First-principles data

PET-MAD (on structures that it relaxed, not DFT) run on ZrNiP in P63/mmc, (10-12) slab finished: MLIP activation barrier Ea for NH3 dissociation from the gas phase at MLIP-optimized geometries = 0.00 eV, dissociation barrier of adsorbed NH3 (MLIP, on MLIP-relaxed structures) = 0.78 eV
PET-MAD (on structures that it relaxed, not DFT) run on NaAg2 in Fd-3m, (111) slab finished: MLIP activation barrier Ea for NH3 dissociation from the gas phase at MLIP-optimized geometries = 0.69 eV, dissociation barrier of adsorbed NH3 (MLIP, on MLIP-relaxed structures) = 1.26 eV
PET-MAD (on structures that it relaxed, not DFT) run on B2 MgAu in Pm-3m, (110) surface finished: MLIP activation barrier Ea for NH3 dissociation from the gas phase at MLIP-optimized geometries = 0.39 eV, dissociation barrier of adsorbed NH3 (MLIP, on MLIP-relaxed structures) = 1.32 eV
PET-MAD (on structures that it relaxed, not DFT) run on LaCoGe in P4/nmm, (100) slab finished: MLIP activation barrier Ea for NH3 dissociation from the gas phase at MLIP-optimized geometries = 0.00 eV, dissociation barrier of adsorbed NH3 (MLIP, on MLIP-relaxed structures) = 0.52 eV